HSE06 run on Al-for-Hf substitution in the TiN(001)/a-HfO2/TiN(001) stack (excess O: 5.2 nm⁻²), 3.1 Å from the electrode's outer plane at interface 1, in the amorphous HfO2, at a site bonded to 1 N + 7 O, 8.6×10¹³ per cm² (remark: one site in one model; the defect moves or rebonds away from this site; includes a wider rearrangement of the stack; only its sign was checked against measurements) finished: electron barrier shift (positive for an increase in effective work function) = 0.07 eV